Calculated properties

Task: estimate the PW91 result for a sheet of Nb2MoS4Se2 (remark: doubtful).
Answer: electron affinity 5.85 eV

Q: What does GGA-PBE give for MgCdZnS3 (space group P3m1)?
A: The electron band mass is 0.18 m0.